With DFT (PBE), we obtain for the (110) surface of YVRu2 in P4/mmm (4.4 Å film) (remark: doubtful: it includes the strain energy of another functional's geometry) a surface energy per unit area of 1.5 J m-2. With r2SCAN meta-GGA, we obtain for the (110) TiCu₂Al surface in #99 (10.3 Å film) a surface energy per unit area of 1.7 J m-2. With DFT (PBE), we obtain for the (100) Ni₂CuSn surface in #40 (4.3 Å film) a surface energy per unit area of 1.1 J m-2. With DFT (PBE), we obtain for the (112̄0) LiNiSSe surface in #156 (6.9 Å film) (remark: doubtful: it includes the strain energy of another functional's geometry) a surface energy per unit area of 0.5 J m-2. With PET-OMat-S (machine-learned potential), we obtain for the (100) surface of LiNiO2 in C2/m (7.1 Å film) a surface energy per unit area of 1.2 J m-2. With revPBE, we obtain for the (001) surface of IrCoSi2 in P21 (9.2 Å film) (remark: doubtful: it includes the strain energy of another functional's geometry) a surface energy per unit area of 1.3 J m-2. With DFT (PBE), we obtain for the (100) surface of VWMoSi6 in Fmm2 (6.8 Å film) a surface energy per unit area of 2.2 J m-2. Calculations on the (100) KLaHf₂O₆ surface in #121 (8.5 Å film) with r2SCAN+D3(BJ) yield a surface energy per unit area of 1.5 J m-2.